Calculated properties

orthorhombic Ba$_{3}$Co$_{2}$Sn$_{7}$ [Cmmm] by r2SCAN meta-GGA => theoretical band-gap energy 0.00 eV
triclinic C$_{12}$H$_{14}$N$_{2}$O$_{2}$ [P$\bar{1}$] by r²SCAN+rVV10 => theoretical band-gap energy 2.21 eV